Simulation summary

## zinc-blende AlAs [F-43m], interstitial Au
r²SCAN results
remark: this charge state isn't settled
shortest Au–Al separation, defect charge +1: 2.50 Å
shortest Au–Al separation, defect charge 0: 2.47 Å
shortest Au–Al separation, defect charge -1: 2.47 Å